Computed values

| crystal | system | functional | S-H distance (center to ligand) [Å] | S-O distance [Å] | H-S-O angle [degrees] |
|---|---|---|---|---|---|
| gaseous SH(OMe)⁻ | doublet, anion of: hydrido(methoxo)sulfur | ωB97X-D3(BJ) | 1.336 | 2.363 | 80 |